Calculated properties

crystal & system & theory & bond distance d(O–H) for the H with the most positive atomic charge [Å] & zero-point vibrational energy [kJ/mol] & coordination number of Co \\
\hline
[Co(CO$_3$)(H$_2$O)$_4$] (solvent: water) & distorted octahedral, quartet, ligand bound by 2 O; ligand, in any protonation state: carbonate & B3LYP-D4/C-PCM with no outer waters & 0.971 & 297.4 & 6 \\